DFT results

| crystal | symmetry | case | theory | remark | ΔHf [eV per atom] |
|---|---|---|---|---|---|
| Zr2HfS6 | P-31m | freestanding sheet, 1 layer | r2SCAN+D3(BJ) | - | -1.80 |
| MoSi2O6 | C2/c | - | SCAN+rVV10 | doubtful: it includes the strain energy of another functional's geometry | -2.67 |